With rev-vdW-DF2, we obtain for MoF6* → MoF5* + F* on Mo(321) already carrying 5.4 × 10¹⁴ Si adatoms/cm² (1.11 nm² surface supercell) (remark: further bonds break past the saddle) a Mo-F distance in the transition state (breaking bond) of 2.58 Å, a magnitude of the transition state's imaginary frequency (rigid slab) of 78 cm-1, a net Bader charge on the adsorbate in the transition state of -1.66 e and a zero-point correction to the forward barrier of 0.00 eV.